HSE06 on r²SCAN+rVV10 geometries gives a free-standing (100) film of 8 cation layers cut from non-polar orthorhombic (Pbcn) Hf0.5Zr0.5O2 (indexed on a 4.9 × 5.7 × 5.2 Å cell, Hf and Zr in alternate planes, bare) (remark: this method missed its lab check; the k-mesh can miss a band edge) an ionisation energy (from the bulk band edge, mean of both faces) of 8.67 eV.

one-shot HSE06 on r²SCAN+rVV10 orbitals and geometries predicts that a Pca2_1 HfO2 (101) slab in vacuum (8 cation layers) (polar along c, each face carrying 2 × 2 F in place of 2 O per 36 Å²) (remark: not checked against measurements; it may have no barrier to the lower form; only metastable; the k-mesh can miss a band edge) has an ionisation energy (polarization's positive face) of 8.81 eV, an ionisation energy (polarization's negative face) of 10.45 eV, an electron affinity (polarization's positive face) of 3.61 eV, an electron affinity (polarization's negative face) of 5.24 eV and a calculated band gap (counting any surface states) of 5.2 eV.

r²SCAN+rVV10 predicts that a free-standing (100) slab of tetragonal (P42/nmc) ZrO2 with 8 cation layers (indexed with a = 3.6 Å, b = 3.6 Å, c = 5.2 Å, 2 × (O → 2 F) per 37 Å² surface cell on each side) (remark: the same calculation in HSE06 missed its lab check; the k-mesh can miss a band edge) has an ionisation energy (from the bulk band edge, mean of both faces) of 9.82 eV.

one-shot HSE06 on r²SCAN+rVV10 orbitals and geometries predicts that a free-standing (100) film of 8 cation layers cut from anatase (I41/amd) TiO2 (2×1 cell, with 4 HCl taken up on each face per 72 Å² cell) (remark: not checked against measurements; sensitive to the arrangement of H; the k-mesh can miss a band edge) has an ionisation energy (mean of both faces) of 8.52 eV.

HSE06 on r²SCAN+rVV10 geometries gives an unsupported (100) nanosheet of 6 cation layers taken from cubic rock-salt ZnO (Fm-3m) (adsorbate-free) (remark: this method missed its lab check; the k-mesh can miss a band edge) an ionisation energy (from the bulk band edge, mean of both faces) of 5.96 eV.

HSE06 on r²SCAN+rVV10 geometries predicts that a (100)-cut slab of θ-Al2O3 (C2/m) with 3 cationic layers and vacuum on both sides (pristine surface, indexed using lattice parameters 11.8, 2.9 and 5.6 Å) (remark: not checked against measurements; the k-mesh can miss a band edge) has an ionisation energy (face with the higher vacuum level) of 9.34 eV, an ionisation energy (face with the lower vacuum level) of 6.65 eV, an electron affinity (face with the higher vacuum level) of 4.46 eV, an electron affinity (face with the lower vacuum level) of 1.77 eV and a calculated band gap (counting any surface states) of 4.9 eV.

one-shot HSE06 on r²SCAN+rVV10 orbitals and geometries gives a free-standing (100) film of 7 cation layers cut from body-centred tetragonal (P42/mnm) GaN (pristine surface, indexed using lattice parameters 5.5, 5.5 and 3.2 Å) (remark: this method missed its lab check; the k-mesh can miss a band edge) an ionisation energy (from the bulk band edge, mean of both faces) of 6.48 eV.